| Formula | Symmetry | Theory | Result |
|---|---|---|---|
| high-temperature tetragonal La2NiO4 | - | r²SCAN+U | ⟨q_Bader⟩(La) 2.10 e; ⟨q_Bader⟩(Ni) 1.26 e; ⟨q_Bader⟩(O) -1.37 e |
| V12RhAl3 | Pmmm | r2SCAN | EFG tensor eigenvalue Vzz for Rh -0.27 ×10²¹ V/m²; EFG asymmetry parameter η at the Rh site 0.82 |
| MnFe3Co4 | P4/mmm | r2SCAN | saturation magnetization 2.40 T; DOS spin polarization at EF 68 % |
| YAu2Al3 | P6/mmm | r2SCAN | Y 4d electron count per atom (filled states) 2.1; mean energy of the filled yttrium 4d states measured from the Fermi level -2.75 eV; Au 5d electron count per atom (filled states) 9.6; mean energy of the filled gold 5d states measured from the Fermi level -6.17 eV; Al 3p electron count per atom (filled states) 2.5; mean energy of the filled aluminum 3p states measured from the Fermi level -4.14 eV |
| Na2VO(P2O7) | P4bm | r²SCAN+U | maximum spin moment within an atomic sphere 0.71 μB; avg. spin splitting (VBM − 1 eV to VBM) 0.000 eV; average spin splitting within 1 eV above the conduction band minimum 0.003 eV; energy difference E_non-AM − EAM between the most stable non-altermagnetic and altermagnetic orders 0.0 meV per magnetic atom |
| FeP4O11 | P21/c | r²SCAN+U | hull distance 0.0 meV per atom; ρ 2.74 g/cc |
| ZnInSnS4 | Imma | r2SCAN | hyperbolic window width 0.13 eV; average imaginary part of the interband relative permittivity (800–2500 nm) 0.45 |
| Fe5Ni4 | I4/mmm | r2SCAN | reflectance at 450 nm 60 %; reflectance at 550 nm 65 %; reflectance at 633 nm 64 %; reflectance at 650 nm 64 % |